a-InGaZnO4, O atom (bonded to 2 In and 2 Zn; 3.72 Å from the defect) at an O vacancy holding one H (charge -1; as H on metal; the missing O was bonded to 2 Ga and 2 Zn; nearest metals Zn at 2.0 Å, Ga at 2.0 Å, Zn at 2.0 Å, Ga at 2.4 Å and Zn at 3.3 Å) | LAK on r²SCAN geometries (remark: such values missed their lab check; a learned potential made the glass; metals trap two of the electrons, and in HSE06 such forms are almost never as stable as charge +1) | quadrupole coupling C_Q of ¹⁷O -1.78 MHz